First-principles data

Formula  System  Method  Remark  Increase in resistance-area product over the clean boundary [fΩ m²]  AR [fΩ m²]  Mean electron reflection probability [%]  Landauer conductance divided by cross-sectional area [×10¹⁵ S/m²]
B at the (11-21)[1-100] symmetric tilt grain boundary in hcp Ru  interstitial, 2.39 solute atoms per nm²  PBEsol + Landauer transport  the same calculation in r2SCAN missed its lab check on pure metals' clean boundaries; may not be converged  0.15  0.547  46.1  0.8417
Si at the Σ11 (113)[1-10] STGB in fcc Cu  sitting substitutionally on Cu positions, solute excess counted as 1.18 solute atoms per nm²  PBEsol + Landauer transport  the same calculation in r2SCAN missed its lab check on pure metals' clean boundaries; may not be converged  0.0529  0.118  11.8  1.002